Calculated properties

Compound; System; Theory; Remark; log₁₀ rate constant (s⁻¹) at 200 °C; log₁₀ rate constant (s⁻¹) at 300 °C; log₁₀ rate constant (s⁻¹) at 400 °C
O diffusion into the Ru(10-11) surface; θ_O = 10.6 nm⁻² (7 atoms/cell), least-bound adatom, IS: lowest on-surface minimum, FS: lowest subsurface minimum at depth ≤ 2.15 Å, rest of the adlayer still adsorbed; rev-vdW-DF2 + harmonic transition-state theory; not checked against measurements; -15.2; -10.3; -6.9